Computed values

formula	space group	method	remark	ΔE$_{f}$ [eV atom⁻¹]
Si$_{2}$TiV	Immm	DFT-PBEsol	-	-0.50
C$_{2}$NbTa	P$\bar{6}$m2	BLYP	doubtful: it includes the strain energy of another functional's geometry	-0.25
Br$_{3}$Cl$_{3}$Rb$_{2}$Te	Fmm2	DFT-PBE	doubtful: it includes the strain energy of another functional's geometry	-1.18
BiNbO$_{6}$Sn$_{2}$	R3	SevenNet-0 (machine-learned potential)	doubtful: it includes the strain energy of another functional's geometry	-1.67
Ca$_{4}$OS$_{11}$Zr$_{4}$	P1	DFT-PBEsol	doubtful: it includes the strain energy of another functional's geometry	-1.91
AsBInP	I2$_{1}$2$_{1}$2$_{1}$	LAK	doubtful: it includes the strain energy of another functional's geometry	0.04
AgCuS	Cmcm	PET-OMAD-S+D3(BJ) (machine-learned potential)	-	-0.10
Pb4SSeTe2	R3m, no. 160	DFT (LDA)	-	-0.46